Computed values

Task: estimate the r²SCAN+rVV10 result for the band of the bend of OH bonded to Hf and Si (one mode per cell) at the reacting site after the step Hf-O-H* + ZrCl4 → Hf-O-ZrCl3* + HCl (earlier: HfCl4 binds at O-H and loses Cl as HCl, then H2O replaces the grafted group's Cl with OH, releasing HCl (three times)) on α-cristobalite SiO2(101) surface with 4.9 single silanol groups per nm² (slab model with a cell area of 1.6 nm²) (remark: not checked against measurements; the product may have lower forms).
Answer: IR intensity per cell from the dynamic dipole normal to the surface 150 km/mol